compound & system & method & remark & result \\
\hline
amorphous phase of In-Ga-Zn-O with 2:1:2 cation stoichiometry & O atom (neighbours Ga at 1.83 Å (which has 4 O), Ga at 1.86 Å (3 O), Zn at 1.93 Å (4 O); 2.71 Å from the defect) at an O vacancy (charge 0; the missing O was bonded to 3 In and 1 Ga; nearest metals Ga at 1.8 Å, In at 2.0 Å, In at 2.4 Å, In at 2.5 Å and Ga at 3.5 Å) & HSE06 on r2SCAN geometries & such values missed their lab check; a learned potential made the glass & quadrupole coupling C_Q of ¹⁷O 4.20 MHz; field-gradient asymmetry η 0.41 \\
a-InGaZnO$_{4}$ & O atom (bonded to 3 Ga; 2.53 Å from the defect) at an O vacancy holding one H (charge +1; as H on metal; the missing O was bonded to 1 In, 1 Ga and 1 Zn; nearest metals Zn at 1.9 Å, Ga at 2.0 Å, In at 2.2 Å, Ga at 2.6 Å and Ga at 2.9 Å) & LAK on r2SCAN geometries & such values missed their lab check; a learned potential made the glass & quadrupole coupling C_Q of ¹⁷O 6.14 MHz \\
amorphous In-Ga-Zn oxide (In:Ga:Zn = 2:2:1) & O atom (bonded to 3 In and 1 Ga at 1.96 to 2.31 Å), defect-free, quenched sample 1 & LAK on r2SCAN geometries & such values missed their lab check; a learned potential made the glass & quadrupole coupling C_Q of ¹⁷O -2.10 MHz \\
amorphous phase of In-Ga-Zn-O with 10:1:1 cation stoichiometry & O atom (bonded to 3 In and 1 Zn; 3.09 Å from the defect) at interstitial H (charge -1; as a hydroxyl; nearest metals In at 2.6 Å, Ga at 2.7 Å, In at 2.7 Å, In at 2.7 Å and In at 2.8 Å) & LAK on r2SCAN geometries & such values missed their lab check; a learned potential made the glass; it may ionize in a larger cell; metals trap two of the electrons, and in HSE06 such forms are almost never as stable as charge +1 & quadrupole coupling C_Q of ¹⁷O 4.37 MHz \\
In-Ga-O in the amorphous phase (In:Ga at. ratio 1:1) & O atom (bonded to 1 In and 2 Ga at 1.82 to 2.20 Å), defect-free, quenched sample 2 & HSE06 on r2SCAN geometries & such values missed their lab check; a learned potential made the glass & quadrupole coupling C_Q of ¹⁷O 4.40 MHz \\
a-In$_{2}$O$_{3}$ & O atom (bonded to 4 In; 2.83 Å from the defect) (the lower in coupling of 2 such) at an O vacancy holding one H (charge +1; as H on metal; the missing O was bonded to 4 In; nearest metals In at 1.9 Å, In at 2.2 Å, In at 2.3 Å, In at 2.5 Å and In at 3.7 Å) & LAK on r2SCAN geometries & such values missed their lab check; a learned potential made the glass & quadrupole coupling C_Q of ¹⁷O 1.83 MHz \\
Ga-Zn-O in the amorphous phase (Ga:Zn at. ratio 5:1) & O atom (neighbours Ga at 1.88 Å (which has 4 O), Ga at 1.91 Å (6 O), Zn at 1.94 Å (4 O); 2.53 Å from the defect) at interstitial H (charge -1; as H on metal; nearest metals Ga at 1.5 Å, Ga at 2.0 Å, Ga at 3.2 Å, Zn at 3.3 Å and Ga at 3.6 Å) & LAK on r2SCAN geometries & such values missed their lab check; a learned potential made the glass; usually not the lowest form at this charge; includes a lasting rearrangement of the glass & quadrupole coupling C_Q of ¹⁷O 5.64 MHz; field-gradient asymmetry η 0.33 \\
amorphous phase of In-Ga-Zn-O with 3:1:2 cation stoichiometry & O atom (bonded to 1 In, 1 Ga and 1 Zn at 1.86 to 2.20 Å), defect-free, quenched sample 4 & HSE06 on r2SCAN geometries & such values missed their lab check; a learned potential made the glass & quadrupole coupling C_Q of ¹⁷O 5.67 MHz \\
In-Ga-O in the amorphous phase (In:Ga at. ratio 1:5) & O atom (bonded to 3 Ga; 2.64 Å from the defect) at interstitial H (charge -1; as H on metal; nearest metals Ga at 1.6 Å, Ga at 2.0 Å, Ga at 2.4 Å, In at 3.1 Å and Ga at 3.2 Å) & HSE06 on r2SCAN geometries & such values missed their lab check; a learned potential made the glass; usually not the lowest form at this charge & quadrupole coupling C_Q of ¹⁷O 4.85 MHz \\
In-Zn-O in the amorphous phase (In:Zn at. ratio 1:1) & O atom (bonded to 1 In and 3 Zn at 2.01 to 2.30 Å), defect-free, quenched sample 2 & LAK on r2SCAN geometries & such values missed their lab check; a learned potential made the glass & quadrupole coupling C_Q of ¹⁷O 2.97 MHz \\
amorphous Ga2O3 & O atom (bonded to 4 Ga at 1.94 to 2.04 Å), defect-free, quenched sample 4 & DFT (r2SCAN) & such values missed their lab check; a learned potential made the glass & quadrupole coupling C_Q of ¹⁷O 2.41 MHz; field-gradient asymmetry η 0.80 \\
amorphous phase of In-Ga-Zn-O with 4:2:3 cation stoichiometry & O atom (bonded to 1 In, 1 Ga and 2 Zn; 2.93 Å from the defect) at an O vacancy (charge +2; the missing O was bonded to 2 In and 1 Ga; nearest metals In at 2.3 Å, In at 2.3 Å, Ga at 2.4 Å, Zn at 2.6 Å and Zn at 3.4 Å) & HSE06 on r2SCAN geometries & such values missed their lab check; a learned potential made the glass; the sign means little, as η is near 1 & quadrupole coupling C_Q of ¹⁷O -3.83 MHz \\